aqueous [Ta(C3H4O3)(OH)4]⁻, distorted octahedral, singlet, ligand bound by 1 alcohol O and 1 carboxyl O; ligand, in any protonation state: L-lactate by B3LYP-D4/C-PCM with no outer waters => bond length from Ta to the ligand's alcohol O 1.965 Å, Ta–O(carboxyl) bond length 2.165 Å, minimum Ta–OH bond distance 1.968 Å, longest Ta–OH bond 1.995 Å